First-principles data

At the r²SCAN+rVV10 level, one adsorbed Ag atom on a (111)-oriented Au substrate compressed by 3% along both in-plane directions shows a shortest distance to an Au atom at the transition state of the lowest-barrier hop of 2.67 Å, a vertical distance above the clean surface's outermost atom at the saddle of the minimum-barrier hop of 2.10 Å, a Bader charge in the transition state (TS) of the easiest hop of 0.29 e and an unsigned Hirshfeld spin moment of the adatom in the transition state for the easiest hop of 0.00 Bohr magnetons.